Simulation summary

* CuPdO2 in Pmmm, No. 47: r2SCAN+U atomic volume 12 Å³ per atom
* NiPd2Cd in P4/mmm, No. 123, (111) surface plane: PBEsol workfunction 4.8 eV
* Cu2Mo2O5 in P-1, No. 2: r2SCAN formation energy per atom -1.5 eV per atom
* TiHS in P-6m2: isotropic Eliashberg theory in r2SCAN r2SCAN superconducting transition temperature from isotropic Eliashberg theory 10.8 K